Calculated properties

* TlScF6 [R-3], +2.4% uniaxial strain along [0001]: M06-SX computed direct gap Eg,dir 6.987 eV
* AuLiCuPSe4 [I-4], ε_[001] = +0.5%, uniaxial: DFT-HSE06 computed direct gap Eg,dir 1.486 eV, energy difference ΔE with respect to the unstrained lattice 0.054 meV per atom, longitudinal stress in uniaxial tension (+) or compression (−) 0.158 GPa
* Ca4Ga6O13 [I-43m]: HSE12s computed direct gap Eg,dir 5.229 eV, shear modulus (VRH average) 31.26 GPa, E_VRH 84.78 GPa, elastic modulus C11 133.6 GPa, elastic modulus C12 80.53 GPa, elastic modulus C44 34.87 GPa
* InAlSb2 [R3m]: B3PW91 computed direct gap Eg,dir 1.354 eV